With PET-OMat-S (machine-learned potential), we obtain for Cl on the Se site in Co₂AuSe₄ (cobalt gold selenide) (space group No. 141) (site fraction 1/16) a substitutional energy of -0.21 eV.
With PBEsol, we obtain for In4AlP4Sb (space group Imm2) a wavenumber of the lowest-lying optical phonon at the Brillouin zone centre (negative if imaginary) of 34.58 cm^-1.
With PBEsol+DMFT, we obtain for the (10-10) face of TaCrN (tantalum chromium nitride) (space group No. 157) (film 13.1 angstroms in thickness) a largest screened d-shell local moment in the paramagnetic phase of 2.873 μB and a maximum instantaneous local moment of a d shell of 3.259 μB.
Calculations on MgCdSTe (space group No. 156) with PBEsol yield a lattice parameter a of 4.322 angstrom and a c lattice constant of 21.02 angstrom.